PET-OMAD-S (machine-learned potential) predicts that a (11-20) slab of CuLuNI (space group P3m1) (d_slab = 3.7 Å) has a γ_surf of 0.56 J/m2.
DFT (PBEsol) predicts that HfZrN2 (space group P4/mmm) has an average volume per atom of 11.6 Å³ per atom.
DFT (PBE) gives Sb2SeTe2 (space group P21/m) a directional harmonic mean hole mass ⟨1/m_h*⟩⁻¹ of 0.194 m0, a polycrystalline shear modulus in the Voigt-Reuss-Hill approximation of 10.15 GPa, a modulus of elasticity (Hill average) of 24.56 GPa, a ν_H of 0.210, a longitudinal wave speed c_L in a polycrystal of 2.185 km s⁻¹ and a shear sound speed (polycrystalline) of 1.324 km s⁻¹.
DFT (PBEsol) gives ordered NiSn0.125Ge0.125Si0.75 (space group Amm2) a ΔE_f of -0.42 eV per atom.
DFT (PBEsol) gives a (100) slab of Sn2CdO3 (space group C2/m) (d_slab = 13.7 Å) a valence band maximum below the vacuum level of 4.26 eV.
DFT (PBEsol) predicts that the (110) surface of CaF2 (space group Fm-3m) (9.4 Å film) (remark: doubtful: it includes the strain energy of another functional's geometry) has a γ_surf of 0.64 J/m2. In experiments on CaF2 (Fm-3m), the surface energy is 0.45 J/m² (298 K).
DFT (PBEsol) gives the (110) surface of PtIn2 (space group Fm-3m) (4.5 Å film) an E_vac − E_F of 4.34 eV.
r2SCAN+rVV10 gives scandium(III) oxide (space group R-3c) a calculated E_gap of 4.74 eV. In experiments on Sc2O3 (cubic, Ia-3), the band gap is 6.0 eV.
DFT (PBEsol) gives a film, in (110) orientation, of gallium(III) phosphide (around 10 angstroms thick, outermost phosphorus swapped out for arsenic) a mean NN distance of 2.348 Å, a thickness excluding van der Waals radii of 8.388 Å and a separation between a replacement atom and the closest atom in the rest of the thin film of 2.392 Å.
DFT (PBE) predicts that ordered Sn0.5Ge0.5Se2 (space group P2/m) (remark: doubtful) has a density of states within about 0.2 eV of the Fermi energy of 0.133 states/eV per atom.
PBE+D3(BJ) gives a free-standing 2D crystal of ordered Sb2S1.5Te1.5 (space group Cm) (2L) a mean NN distance of 2.766 Å, a thickness excluding van der Waals radii of 17.04 Å and an average spacing between neighboring layers of 9.725 Å.
DFT (PBEsol) predicts that the (001) surface of PdAuSn6Bi2 (space group P2) (17.6 Å film) has a γ_surf of 0.44 J/m2.